Calculated properties

| compound | space group | system | method | remark | result |
|---|---|---|---|---|---|
| 4H-SiC | P63mc | Mg on Si's site next to Mg on Si's site, in its lowest form at each charge | hybrid DFT (HSE06) | the spin is unsure; not checked against measurements | ΔE^f (q = -1, EF = Ev, hydrostatic, ΔV/V0 = -1.5%) 332 meV; ΔE^f (q = -1, EF = Ev, hydrostatic, ΔV/V0 = +1.5%) -331 meV; strain-induced shift in formation energy under -2% in-plane biaxial strain on (001), q = -1, EF = E_VBM 698 meV; strain-induced shift in formation energy under +2% in-plane biaxial strain on (001), q = -1, EF = E_VBM -974 meV; formation energy at -1% strain under [100] uniaxial stress relative to the unstrained crystal, charge state -1, energetically most favourable orientation, Fermi level at the valence band maximum 58 meV; formation energy at +1% strain under [100] uniaxial stress relative to the unstrained crystal, charge state -1, energetically most favourable orientation, Fermi level at the valence band maximum -233 meV |
| alpha-quartz GeO2 | - | F-for-O substitution paired with an Y-for-Ge substitution, in its lowest form at each charge | hybrid DFT (HSE06) | not checked against measurements | ΔE^f (q = -2, EF = Ev, hydrostatic, ΔV/V0 = -1.5%) 98 meV; ΔE^f (q = -2, EF = Ev, hydrostatic, ΔV/V0 = +1.5%) -101 meV; strain-induced shift in formation energy under -2% in-plane biaxial strain on (001), q = -2, EF = E_VBM 178 meV; strain-induced shift in formation energy under +2% in-plane biaxial strain on (001), q = -2, EF = E_VBM -249 meV; formation energy at -1% strain under [100] uniaxial stress relative to the unstrained crystal, charge state -2, energetically most favourable orientation, Fermi level at the valence band maximum 8 meV; formation energy at +1% strain under [100] uniaxial stress relative to the unstrained crystal, charge state -2, energetically most favourable orientation, Fermi level at the valence band maximum -84 meV |
| wurtzite AlN | P63mc | Ca on Al's site next to Hf on Al's site, in its lowest form at each charge | hybrid DFT (HSE06) | not checked against measurements | ΔE^f (q = -1, EF = Ev, hydrostatic, ΔV/V0 = -1.5%) 439 meV; ΔE^f (q = -1, EF = Ev, hydrostatic, ΔV/V0 = +1.5%) -431 meV; strain-induced shift in formation energy under -2% in-plane biaxial strain on (001), q = -1, EF = E_VBM 1206 meV; strain-induced shift in formation energy under +2% in-plane biaxial strain on (001), q = -1, EF = E_VBM -1256 meV; formation energy at -1% strain under [100] uniaxial stress relative to the unstrained crystal, charge state -1, energetically most favourable orientation, Fermi level at the valence band maximum 211 meV; formation energy at +1% strain under [100] uniaxial stress relative to the unstrained crystal, charge state -1, energetically most favourable orientation, Fermi level at the valence band maximum -232 meV |
| c-Si | - | substitutional Se impurity paired with a substitutional Se impurity, in its lowest form at each charge | hybrid DFT (HSE06) | - | ΔE^f (q = +2, EF = Ev, hydrostatic, ΔV/V0 = -1.5%) 110 meV; ΔE^f (q = +2, EF = Ev, hydrostatic, ΔV/V0 = +1.5%) -108 meV; ΔEf at -2% biaxial strain in the (001) plane, lowest-energy defect orientation, q = +2, EF = E_VBM 343 meV; ΔEf at +2% biaxial strain in the (001) plane, lowest-energy defect orientation, q = +2, EF = E_VBM 127 meV; formation energy at -1% strain under [110] uniaxial stress relative to the unstrained crystal, charge state +2, energetically most favourable orientation, Fermi level at the valence band maximum 128 meV; formation energy at +1% strain under [110] uniaxial stress relative to the unstrained crystal, charge state +2, energetically most favourable orientation, Fermi level at the valence band maximum -28 meV |
| monoclinic Ga2O3 | - | Mg-for-Ga substitution paired with a S-for-O substitution, in its lowest form at each charge | hybrid DFT (HSE06) | not checked against measurements | ΔE^f (q = +1, EF = Ev, hydrostatic, ΔV/V0 = -1.5%) 210 meV; ΔE^f (q = +1, EF = Ev, hydrostatic, ΔV/V0 = +1.5%) -211 meV; strain-induced shift in formation energy under -2% in-plane biaxial strain on (001), q = +1, EF = E_VBM 272 meV; strain-induced shift in formation energy under +2% in-plane biaxial strain on (001), q = +1, EF = E_VBM -179 meV; formation energy relative to the unstrained crystal at -1% strain under [100] uniaxial stress, charge +1, Fermi energy at the valence band edge -15 meV; formation energy relative to the unstrained crystal at +1% strain under [100] uniaxial stress, charge +1, Fermi energy at the valence band edge 19 meV |
| wurtzite GaN | P63mc | Fe-for-Ga substitution paired with a P-for-N substitution, in its lowest form at each charge | hybrid DFT (HSE06) | not checked against measurements | ΔE^f (q = -1, EF = Ev, hydrostatic, ΔV/V0 = -1.5%) 302 meV; ΔE^f (q = -1, EF = Ev, hydrostatic, ΔV/V0 = +1.5%) -296 meV; strain-induced shift in formation energy under -2% in-plane biaxial strain on (001), q = -1, EF = E_VBM 578 meV; strain-induced shift in formation energy under +2% in-plane biaxial strain on (001), q = -1, EF = E_VBM -731 meV; formation energy at -1% strain under [100] uniaxial stress relative to the unstrained crystal, charge state -1, energetically most favourable orientation, Fermi level at the valence band maximum 55 meV; formation energy at +1% strain under [100] uniaxial stress relative to the unstrained crystal, charge state -1, energetically most favourable orientation, Fermi level at the valence band maximum -145 meV |
| HfZrO4 | Pc | Si-for-Hf substitution paired with a Ta-for-Hf substitution, an ordered alloy, in its lowest form at each charge | hybrid DFT (HSE06) | not checked against measurements | ΔE^f (q = +1, EF = Ev, hydrostatic, ΔV/V0 = -1.5%) -56 meV; ΔE^f (q = +1, EF = Ev, hydrostatic, ΔV/V0 = +1.5%) 28 meV; strain-induced shift in formation energy under +2% in-plane biaxial strain on (001), q = +1, EF = E_VBM -258 meV; formation energy relative to the unstrained crystal at -1% strain under [100] uniaxial stress, charge +1, Fermi energy at the valence band edge 88 meV; formation energy relative to the unstrained crystal at +1% strain under [100] uniaxial stress, charge +1, Fermi energy at the valence band edge -108 meV |
| sinoite (Si2N2O) | - | N antisite on the O site paired with a N antisite on the O site, in its lowest form at each charge | hybrid DFT (HSE06) | not checked against measurements | ΔE^f (q = +2, EF = Ev, hydrostatic, ΔV/V0 = -1.5%) 113 meV; ΔE^f (q = +2, EF = Ev, hydrostatic, ΔV/V0 = +1.5%) -122 meV; strain-induced shift in formation energy under -2% in-plane biaxial strain on (001), q = +2, EF = E_VBM 219 meV; strain-induced shift in formation energy under +2% in-plane biaxial strain on (001), q = +2, EF = E_VBM -376 meV; formation energy relative to the unstrained crystal at -1% strain under [100] uniaxial stress, charge +2, Fermi energy at the valence band edge -43 meV; formation energy relative to the unstrained crystal at +1% strain under [100] uniaxial stress, charge +2, Fermi energy at the valence band edge 25 meV |